(100) RuPdGe2 surface [P21, monoclinic], film thickness 14.5 Å; DFT-PBE; electron work function 4.4 eV
(11-20) In2AlP2As surface [P3m1, trigonal], film thickness 8.3 Å; HSE06@PBE; ionization energy 5.7 eV
LaYAl2O6 [R32, rhombohedral], zirconium substitutional on yttrium, 1 in every 4 substituted; DFT-r2SCAN; net spin magnetisation per cell 0.999 μ_B; largest local magnetic moment (spin contribution) 0.683 μ_B
Sn4S2TeSe5 [Pm, monoclinic]; PBE+D3(BJ); ΔEf -0.4 eV/atom
(100) FeB-type HfSi surface, film thickness 6.9 Å; DFT-PBE; specific surface energy 2.4 J/m^2
2H-MoTe2 [P63/mmc], sheet, 2 layers; rev-vdW-DF2; ionization energy 5.0 eV; vs experiment: MoTe2 (P63/mmc): ionisation energy = 4.9 eV ((0001) face, photoemission)
LiFeSSe [P3m1, trigonal]; DFT-PBEsol (remark: doubtful: it includes the strain energy of another functional's geometry); ΔEf -0.5 eV/atom
CdSe [Fm-3m], (110) surface, 4.0 Å film; DFT-PBEsol; specific surface energy 0.4 J/m^2
LaPt5 [P6/mmm, hexagonal]; SCAN; electronic density of states near the Fermi level (within about 0.4 eV) 0.627 states/eV per atom
SiGe [P3m1], As substituting for Ge (site 2 of 6), 1 in 18; PBEsol+D3(BJ); computed energy of the lowest unoccupied state relative to the highest occupied state 0.000 eV
Li4AgCuBi2 [R3m, rhombohedral], neutral lithium-on-silver antisite defect, supercell size: 32 atoms; DFT-PBE; mean radial displacement of the defect's first coordination shell (positive outward) 0.013 angstrom; maximum host-atom displacement 0.125 angstrom
HfZr3NbN5 [Imm2, orthorhombic]; DFT-PBEsol; ΔEf -1.8 eV/atom
Ta3Al5 [P4/mmm, tetragonal]; optB88-vdW; electronic density of states near the Fermi level (within about 0.4 eV) 0.430 states/eV per atom
(100) Ba2PdO3 surface [Immm, orthorhombic], film thickness 7.7 Å; DFT-r2SCAN; ionization energy 1.8 eV
(110) L10 FePd surface [P4/mmm, tetragonal], film thickness 7.7 Å; DFT-PBE; electron work function 4.5 eV
TaWC [P3m1, trigonal], silicon substitutional on carbon, 1 in every 9 substituted; DFT-PBE (remark: doubtful: it includes the strain energy of another functional's geometry); ΔE_sub 3.4 eV
BaSrZrGeO6 [F-43m, cubic], lanthanum substitutional on barium, 1 in every 4 substituted; DFT (LDA) (remark: doubtful: it includes the strain energy of another functional's geometry); ΔE_sub 0.8 eV
BiSb3Te6, Cl substituting for Te (site 2 of 6) in a sheet, 1 in 12; DFT-PBE (remark: doubtful); net spin magnetisation per cell 0.295 μ_B; largest local magnetic moment (spin contribution) 0.019 μ_B
Ge5STe4 [Cm], neutral Ge vacancy (site 2 of 5), 30-atom cell, from the pure elements; DFT-PBE; E_form 0.4 eV
CdPb [R-3m], (11-20) surface, 10.1 Å film; MACE-MPA-0 (machine-learned potential); specific surface energy 0.3 J/m^2
B1 YN, neutral nitrogen vacancy, supercell size: 32 atoms; DFT (LDA) (remark: doubtful); net spin magnetisation per cell 0.005 μ_B; largest local magnetic moment (spin contribution) 0.000 μ_B
MoN [P63/mmc, hexagonal]; DFT-PBE; electronic density of states near the Fermi level (within about 0.4 eV) 0.405 states/eV per atom
(100) Sr2HfSnO6 surface [I4/m, tetragonal], film thickness 11.3 Å; RPBE (remark: doubtful: it includes the strain energy of another functional's geometry); specific surface energy 1.1 J/m^2
AlPN2 [C2/m], sheet, 1 layer; PBE0@PBE; computed direct band gap 4.083 eV